Calculated properties

compound; space group; method; strongest Raman line [cm-1]; strongest Raman line percent of area; strongest Raman line efficiency [×10⁻⁹ per cm per sr]; total Raman efficiency [×10⁻⁹ per cm per sr]; mean electronic permittivity
beryllium tin nitride (BeSnN₂); I4̄2d; DFT (r2SCAN); 601; 69; 2600; 3800; 6.12